Simulation summary

At the HSE06+D3(BJ)//r²SCAN+rVV10 level, a 2-atom Mo cluster on monolayer WS2 (lowest form found, unreacted with the surface) (remark: the same calculation in r2SCAN+rVV10 missed its lab check) shows a cluster binding energy per atom vs. separated adatoms on the surface (positive = bound) of 0.99 eV, a ΔE for detaching one adatom to infinite separation on the surface of 1.98 eV and an average binding energy per atom of the supported cluster, free-atom reference (positive = bound) of 2.04 eV. According to PBEsol, the TiN(100)-supported Mn_6 cluster (bare support) (lowest form found, unreacted with the surface) (remark: the same calculation in r2SCAN+rVV10 missed its lab check) has a cluster binding energy per atom vs. separated adatoms on the surface (positive = bound) of 1.29 eV, a ΔE for detaching one adatom to infinite separation on the surface of 1.36 eV, an average binding energy per atom of the supported cluster, free-atom reference (positive = bound) of 3.14 eV, a fragmentation energy, N → 4 + 2 atoms, both fragments adsorbed of 1.73 eV and a fragmentation energy, N → 3 + 3 atoms, both fragments adsorbed of 3.13 eV. According to r²SCAN+rVV10, Ta 2-atom cluster on dimerized Si(100)-(2×1) carrying a single H on every dimer atom (lowest form found, including any reaction with the surface) (remark: this method missed its lab check; it reacts with the surface, and a lower structure may well be missing) has a cluster binding energy per atom vs. separated adatoms on the surface (positive = bound) of 0.89 eV, an energy per metal atom referenced to the bulk phase of the metal of 2.50 eV and an average binding energy per atom of the supported cluster, free-atom reference (positive = bound) of 5.80 eV. At the rev-vdW-DF2 level, a 6-atom rhodium nucleus on the clean monoclinic HfO2(-111) surface (lowest form found, unreacted with the surface) (remark: the same calculation in r2SCAN+rVV10 missed its lab check; rests on an intact structure that is metastable against reacting with the surface) shows a cluster binding energy per atom vs. separated adatoms on the surface (positive = bound) of 1.35 eV and a ΔE for detaching one adatom to infinite separation on the surface of 1.51 eV. According to rev-vdW-DF2, the MgO(100)-supported Ag_2 cluster (bare support) (lowest form found, unreacted with the surface) (remark: the same calculation in r2SCAN+rVV10 missed its lab check) has a cluster binding energy per atom vs. separated adatoms on the surface (positive = bound) of 0.77 eV, a ΔE for detaching one adatom to infinite separation on the surface of 1.55 eV, an energy per metal atom referenced to the bulk phase of the metal of 1.42 eV and an average binding energy per atom of the supported cluster, free-atom reference (positive = bound) of 1.34 eV. At the rev-vdW-DF2 level, Al_6 on low-temperature (α) cristobalite SiO2(101), 4.9 F·nm⁻² (lowest form found, unreacted with the surface) (remark: the same calculation in r2SCAN+rVV10 missed its lab check; rests on an intact structure that is metastable against reacting with the surface) shows a cluster binding energy per atom vs. separated adatoms on the surface (positive = bound) of 1.72 eV, a ΔE for detaching one adatom to infinite separation on the surface of 2.71 eV, an energy per metal atom referenced to the bulk phase of the metal of 1.38 eV, an average binding energy per atom of the supported cluster, free-atom reference (positive = bound) of 1.97 eV, a fragmentation energy, N → 4 + 2 atoms, both fragments adsorbed of 3.70 eV and a fragmentation energy, N → 3 + 3 atoms, both fragments adsorbed of 3.51 eV. At the PBEsol level, an adsorbed gold cluster of 2 atoms on graphene (lowest form found, unreacted with the surface) (remark: the same calculation in r2SCAN+rVV10 missed its lab check) shows a cluster binding energy per atom vs. separated adatoms on the surface (positive = bound) of 1.33 eV, a ΔE for detaching one adatom to infinite separation on the surface of 2.67 eV, an energy per metal atom referenced to the bulk phase of the metal of 1.99 eV and an average binding energy per atom of the supported cluster, free-atom reference (positive = bound) of 1.74 eV. According to PBEsol, a supported Co_2 cluster on a single layer of WSe2 (lowest form found, unreacted with the surface) (remark: the same calculation in r2SCAN+rVV10 missed its lab check; an atom lies within the surface; rests on an intact structure that is metastable against reacting with the surface; the flat form isn't level) has a cluster binding energy per atom vs. separated adatoms on the surface (positive = bound) of 0.49 eV, a ΔE for detaching one adatom to infinite separation on the surface of 0.99 eV, an energy per metal atom referenced to the bulk phase of the metal of 2.62 eV and an average binding energy per atom of the supported cluster, free-atom reference (positive = bound) of 3.20 eV. According to r²SCAN+rVV10, the GaAs(110)-supported Ag_6 cluster (bare support) (lowest form found, unreacted with the surface) (remark: this method missed its lab check; a larger cell may hold a lower, longer shape; the flat form isn't level) has a cluster binding energy per atom vs. separated adatoms on the surface (positive = bound) of 0.57 eV, a ΔE for detaching one adatom to infinite separation on the surface of 0.91 eV, an energy per metal atom referenced to the bulk phase of the metal of 0.73 eV, an average binding energy per atom of the supported cluster, free-atom reference (positive = bound) of 2.44 eV, a fragmentation energy, N → 4 + 2 atoms, both fragments adsorbed of 0.35 eV and a fragmentation energy, N → 3 + 3 atoms, both fragments adsorbed of 0.76 eV. At the r²SCAN+rVV10 level, a 6-atom Mo cluster on monolayer h-BN (lowest form found, unreacted with the surface) (remark: this method missed its lab check) shows a cluster binding energy per atom vs. separated adatoms on the surface (positive = bound) of 2.65 eV, a ΔE for detaching one adatom to infinite separation on the surface of 4.35 eV, an energy per metal atom referenced to the bulk phase of the metal of 3.09 eV, an average binding energy per atom of the supported cluster, free-atom reference (positive = bound) of 2.90 eV, a fragmentation energy, N → 4 + 2 atoms, both fragments adsorbed of 5.07 eV and a fragmentation energy, N → 3 + 3 atoms, both fragments adsorbed of 5.85 eV. At the PBEsol level, Rh_3 on clean tetragonal W2N(001) (β-Mo2N structure) (lowest form found, including any reaction with the surface) (remark: the same calculation in r2SCAN+rVV10 missed its lab check; it reacts with the surface, and a lower structure may well be missing; the surface is metastable, as it has a lower form) shows a cluster binding energy per atom vs. separated adatoms on the surface (positive = bound) of 0.08 eV, an energy per metal atom referenced to the bulk phase of the metal of -0.20 eV and an average binding energy per atom of the supported cluster, free-atom reference (positive = bound) of 6.87 eV. At the PBEsol level, Rh_5 supported on β-Si3N4 (10-10) with 4.5 NH2 per nm² and 4.5 NH per nm² (lowest form found, unreacted with the surface) (remark: the same calculation in r2SCAN+rVV10 missed its lab check; an atom lies within the surface; may include a change of the surface itself) shows a cluster binding energy per atom vs. separated adatoms on the surface (positive = bound) of 1.35 eV and a ΔE for detaching one adatom to infinite separation on the surface of 1.77 eV. At the r²SCAN+rVV10 level, an adsorbed Cu2 cluster on the basal plane of monolayer 1T-HfS2 (lowest form found, unreacted with the surface) (remark: this method missed its lab check) shows a cluster binding energy per atom vs. separated adatoms on the surface (positive = bound) of -0.33 eV, a ΔE for detaching one adatom to infinite separation on the surface of -0.67 eV, an energy per metal atom referenced to the bulk phase of the metal of 1.55 eV and an average binding energy per atom of the supported cluster, free-atom reference (positive = bound) of 2.59 eV. According to r²SCAN+rVV10, Ti cluster with 6 atoms on Ir(111) (lowest form found, unreacted with the surface) (remark: this method missed its lab check; a larger cell may hold a lower, longer shape) has a cluster binding energy per atom vs. separated adatoms on the surface (positive = bound) of -0.54 eV, a ΔE for detaching one adatom to infinite separation on the surface of -0.81 eV, an energy per metal atom referenced to the bulk phase of the metal of -1.02 eV, an average binding energy per atom of the supported cluster, free-atom reference (positive = bound) of 5.89 eV, a fragmentation energy, N → 4 + 2 atoms, both fragments adsorbed of -1.13 eV and a fragmentation energy, N → 3 + 3 atoms, both fragments adsorbed of -1.35 eV. According to r²SCAN+rVV10, a 4-atom Rh cluster on Rh(111) (lowest form found, unreacted with the surface) (remark: this method missed its lab check; the slab's magnetism may be an artefact; its magnetic state differs between methods) has a cluster binding energy per atom vs. separated adatoms on the surface (positive = bound) of 0.67 eV, a ΔE for detaching one adatom to infinite separation on the surface of 0.93 eV, an energy per metal atom referenced to the bulk phase of the metal of 0.95 eV, an average binding energy per atom of the supported cluster, free-atom reference (positive = bound) of 4.83 eV and a fragmentation energy, N → 2 + 2 atoms, both fragments adsorbed of 1.37 eV. According to r²SCAN+rVV10, Ir_6/β-Mo2N(001) (bare surface) (lowest form found, unreacted with the surface) (remark: this method missed its lab check; rests on an intact structure that is metastable against reacting with the surface; the slab's magnetism may be an artefact; the flat form isn't level) has a cluster binding energy per atom vs. separated adatoms on the surface (positive = bound) of 0.30 eV, a ΔE for detaching one adatom to infinite separation on the surface of 0.71 eV, an energy per metal atom referenced to the bulk phase of the metal of 0.87 eV, an average binding energy per atom of the supported cluster, free-atom reference (positive = bound) of 6.71 eV, a fragmentation energy, N → 4 + 2 atoms, both fragments adsorbed of 1.96 eV and a fragmentation energy, N → 3 + 3 atoms, both fragments adsorbed of 1.68 eV. At the PBEsol level, adsorbed Mo cluster of size n = 5 on Mo(110) (lowest form found, unreacted with the surface) (remark: the same calculation in r2SCAN+rVV10 missed its lab check) shows a cluster binding energy per atom vs. separated adatoms on the surface (positive = bound) of 0.45 eV, a ΔE for detaching one adatom to infinite separation on the surface of 0.42 eV, an energy per metal atom referenced to the bulk phase of the metal of 0.74 eV, an average binding energy per atom of the supported cluster, free-atom reference (positive = bound) of 6.38 eV and a fragmentation energy, N → 3 + 2 atoms, both fragments adsorbed of 0.85 eV. At the r²SCAN+rVV10 level, Ag_6 on clean distorted-cubic TaN(100) (lowest form found, unreacted with the surface) (remark: this method missed its lab check; the slab's magnetism may be an artefact; a soft, vacancy-free slab, unlike the real crystal) shows a cluster binding energy per atom vs. separated adatoms on the surface (positive = bound) of 0.51 eV, an energy per metal atom referenced to the bulk phase of the metal of 0.64 eV, an average binding energy per atom of the supported cluster, free-atom reference (positive = bound) of 2.53 eV, a fragmentation energy, N → 4 + 2 atoms, both fragments adsorbed of 1.15 eV and a fragmentation energy, N → 3 + 3 atoms, both fragments adsorbed of 1.44 eV. According to PBEsol, Al_2 supported on the 0.25 ML (2×2) phase of hcp-bound O on Ru(0001) (lowest form found, unreacted with the surface) (remark: the same calculation in r2SCAN+rVV10 missed its lab check; rests on an intact structure that is metastable against reacting with the surface) has a cluster binding energy per atom vs. separated adatoms on the surface (positive = bound) of 0.03 eV, a ΔE for detaching one adatom to infinite separation on the surface of 0.07 eV, an energy per metal atom referenced to the bulk phase of the metal of -0.33 eV and an average binding energy per atom of the supported cluster, free-atom reference (positive = bound) of 4.14 eV. At the PBEsol level, a 3-atom molybdenum cluster on the bare (110) surface of rutile TiO2 (lowest form found, unreacted with the surface) (remark: the same calculation in r2SCAN+rVV10 missed its lab check; depends on the slab's thickness) shows a cluster binding energy per atom vs. separated adatoms on the surface (positive = bound) of 1.37 eV, a ΔE for detaching one adatom to infinite separation on the surface of 2.06 eV, an energy per metal atom referenced to the bulk phase of the metal of 2.58 eV and an average binding energy per atom of the supported cluster, free-atom reference (positive = bound) of 4.54 eV. At the PBEsol level, a 6-atom Ti cluster on Cu(100) (lowest form found, unreacted with the surface) (remark: the same calculation in r2SCAN+rVV10 missed its lab check; a larger cell may hold a lower, longer shape; rests on an intact structure that is metastable against reacting with the surface; its magnetic state differs between methods) shows a cluster binding energy per atom vs. separated adatoms on the surface (positive = bound) of 0.85 eV, a ΔE for detaching one adatom to infinite separation on the surface of 1.02 eV, an energy per metal atom referenced to the bulk phase of the metal of 0.84 eV, an average binding energy per atom of the supported cluster, free-atom reference (positive = bound) of 4.98 eV, a fragmentation energy, N → 4 + 2 atoms, both fragments adsorbed of 0.99 eV and a fragmentation energy, N → 3 + 3 atoms, both fragments adsorbed of 0.96 eV. According to r²SCAN+rVV10, In cluster with 4 atoms on Ta(110) (lowest form found, unreacted with the surface) (remark: this method missed its lab check) has a cluster binding energy per atom vs. separated adatoms on the surface (positive = bound) of 0.22 eV, a ΔE for detaching one adatom to infinite separation on the surface of 0.34 eV, an average binding energy per atom of the supported cluster, free-atom reference (positive = bound) of 3.39 eV and a fragmentation energy, N → 2 + 2 atoms, both fragments adsorbed of 0.52 eV. At the PBEsol level, a 6-atom W cluster on bare TaC(100) (lowest form found, unreacted with the surface) (remark: the same calculation in r2SCAN+rVV10 missed its lab check; a larger cell may hold a lower, longer shape) shows a cluster binding energy per atom vs. separated adatoms on the surface (positive = bound) of 2.24 eV, a ΔE for detaching one adatom to infinite separation on the surface of 2.43 eV, an energy per metal atom referenced to the bulk phase of the metal of 1.77 eV, an average binding energy per atom of the supported cluster, free-atom reference (positive = bound) of 7.37 eV, a fragmentation energy, N → 4 + 2 atoms, both fragments adsorbed of 2.19 eV and a fragmentation energy, N → 3 + 3 atoms, both fragments adsorbed of 3.79 eV. According to rev-vdW-DF2, Cu6 cluster on defective freestanding 1L-MoS2, with 1 of every 16 top-face S atoms missing (lowest form found, unreacted with the surface) (remark: the same calculation in r2SCAN+rVV10 missed its lab check; each separated part has a vacancy of its own) has a cluster binding energy per atom vs. separated adatoms on the surface (positive = bound) of -0.29 eV, a ΔE for detaching one adatom to infinite separation on the surface of -0.12 eV, a fragmentation energy, N → 4 + 2 atoms, both fragments adsorbed of 0.17 eV and a fragmentation energy, N → 3 + 3 atoms, both fragments adsorbed of 0.08 eV. According to RPBE, Bi cluster with 4 atoms on Co(0001) (lowest form found, unreacted with the surface) (remark: the same calculation in r2SCAN+rVV10 missed its lab check; a larger cell may hold a lower, longer shape) has a cluster binding energy per atom vs. separated adatoms on the surface (positive = bound) of 0.12 eV, a ΔE for detaching one adatom to infinite separation on the surface of 0.11 eV, an average binding energy per atom of the supported cluster, free-atom reference (positive = bound) of 3.09 eV and a fragmentation energy, N → 2 + 2 atoms, both fragments adsorbed of 0.04 eV. According to r²SCAN+rVV10, a 2-atom W cluster on bare NiSi(010), in the setting Pnma, whose b is the shortest axis (lowest form found, including any reaction with the surface) (remark: this method missed its lab check; may include a change of the surface itself; it reacts with the surface, and a lower structure may well be missing; the thin slab distorts; the surface is metastable, as it has a lower form) has a cluster binding energy per atom vs. separated adatoms on the surface (positive = bound) of 0.26 eV, an energy per metal atom referenced to the bulk phase of the metal of 1.26 eV and an average binding energy per atom of the supported cluster, free-atom reference (positive = bound) of 7.09 eV. According to r²SCAN+rVV10, Ti cluster with 5 atoms on Al(111) (lowest form found, unreacted with the surface) (remark: this method missed its lab check; a larger cell may hold a lower, longer shape; rests on an intact structure that is metastable against reacting with the surface; the program warned about an electronic state) has a cluster binding energy per atom vs. separated adatoms on the surface (positive = bound) of 0.91 eV, a ΔE for detaching one adatom to infinite separation on the surface of 1.12 eV, an energy per metal atom referenced to the bulk phase of the metal of 1.01 eV, an average binding energy per atom of the supported cluster, free-atom reference (positive = bound) of 3.86 eV and a fragmentation energy, N → 3 + 2 atoms, both fragments adsorbed of 1.14 eV. At the r²SCAN+rVV10 level, an adsorbed Rh3 cluster on the basal plane of monolayer 1T-SnS2 (lowest form found, unreacted with the surface) (remark: this method missed its lab check; rests on an intact structure that is metastable against reacting with the surface; the flat form isn't level) shows a cluster binding energy per atom vs. separated adatoms on the surface (positive = bound) of -0.50 eV, a ΔE for detaching one adatom to infinite separation on the surface of -0.40 eV, an energy per metal atom referenced to the bulk phase of the metal of 1.65 eV and an average binding energy per atom of the supported cluster, free-atom reference (positive = bound) of 4.14 eV. According to r²SCAN+rVV10, Rh cluster with 2 atoms on W(110) (lowest form found, unreacted with the surface) (remark: this method missed its lab check) has a cluster binding energy per atom vs. separated adatoms on the surface (positive = bound) of 0.02 eV, a ΔE for detaching one adatom to infinite separation on the surface of 0.05 eV, an energy per metal atom referenced to the bulk phase of the metal of -0.55 eV and an average binding energy per atom of the supported cluster, free-atom reference (positive = bound) of 6.34 eV. At the HSE06+D3(BJ)//r²SCAN+rVV10 level, a 4-atom Cu cluster on Ge(100)-(2×1), with one H on each dimer atom (lowest form found, unreacted with the surface) (remark: the same calculation in r2SCAN+rVV10 missed its lab check; an atom lies within the surface; may include a change of the surface itself; includes the cost of raising sunken adatoms to the surface; rests on an intact structure that is metastable against reacting with the surface; the flat form isn't level) shows a cluster binding energy per atom vs. separated adatoms on the surface (positive = bound) of 0.74 eV. At the r²SCAN+rVV10 level, a 5-atom Ti cluster on bare ZrN(100) (lowest form found, unreacted with the surface) (remark: this method missed its lab check) shows a cluster binding energy per atom vs. separated adatoms on the surface (positive = bound) of 0.96 eV, a ΔE for detaching one adatom to infinite separation on the surface of 0.87 eV, an energy per metal atom referenced to the bulk phase of the metal of 0.76 eV, an average binding energy per atom of the supported cluster, free-atom reference (positive = bound) of 4.12 eV and a fragmentation energy, N → 3 + 2 atoms, both fragments adsorbed of 1.77 eV. According to PBEsol, Al_2 on hydroxylated α-Al2O3(0001) (15.3 bridging OH nm⁻²) (lowest form found, unreacted with the surface) (remark: the same calculation in r2SCAN+rVV10 missed its lab check) has a cluster binding energy per atom vs. separated adatoms on the surface (positive = bound) of 0.32 eV, a ΔE for detaching one adatom to infinite separation on the surface of 0.64 eV, an energy per metal atom referenced to the bulk phase of the metal of 2.17 eV and an average binding energy per atom of the supported cluster, free-atom reference (positive = bound) of 1.64 eV.